Simulation summary

1. Zr₃S₃Se₂Te (P3m1, No. 156): MACE-MPA-0 (machine-learned potential) (remark: doubtful: it includes the strain energy of another functional's geometry) ΔHf -1.3 eV atom⁻¹
2. Ge2S3Se (Cm): r2SCAN+D3(BJ) ΔHf -0.4 eV atom⁻¹
3. Sn₄Hg₂S₃Te₃ (Pm, No. 6): LDA (remark: doubtful: it includes the strain energy of another functional's geometry) ΔHf -0.3 eV atom⁻¹
4. Ti₃Ru (Immm, No. 71): PET-OMat-S (machine-learned potential) ΔHf -0.4 eV atom⁻¹
5. Ca4Ni4Al (C2/m): MACE-MPA-0 (machine-learned potential) ΔHf -0.3 eV atom⁻¹
6. Cu₈AgAu (P2/m, No. 10): vdW-DF3-opt1 (remark: doubtful: it includes the strain energy of another functional's geometry) ΔHf 0.1 eV atom⁻¹
7. InGaSb₂ (P4̄m2, No. 115): HSE06 (remark: doubtful: it includes the strain energy of another functional's geometry) ΔHf 0.0 eV atom⁻¹
8. Pt₅Ag₃ (R3̄m, No. 166): TM ΔHf 0.0 eV atom⁻¹
9. Cd₇ZnSeTe₇ (R3m, No. 160): PBEsol ΔHf -0.4 eV atom⁻¹
10. CdAlF₅ (Immm, No. 71): optB88-vdW (remark: doubtful: it includes the strain energy of another functional's geometry) ΔHf -3.1 eV atom⁻¹
11. BaZn7O8 (P3m1): PBEsol ΔHf -1.6 eV atom⁻¹
12. SrVSbO₆ (P1̄, No. 2), ordering with P1̄ symmetry, 33% of pairs unlike: PBEsol ΔHf -2.3 eV atom⁻¹
13. Hf₂NiAl₃ (R3̄m, No. 166): PBEsol ΔHf -0.5 eV atom⁻¹
14. MnS₂ (P3̄m1, No. 164): HSE06 (remark: doubtful: it includes the strain energy of another functional's geometry) ΔHf -0.5 eV atom⁻¹ [lab value: MnS2 (Pa-3): formation enthalpy = -223.9 kJ/mol (298 K)]
15. Bi₂FeAlO₆ (P4/mmm, No. 123): OFR2 (remark: doubtful: it includes the strain energy of another functional's geometry) ΔHf -1.6 eV atom⁻¹
16. V₈CrMn (C2/m, No. 12): MACE-MPA-0 (machine-learned potential) ΔHf -0.1 eV atom⁻¹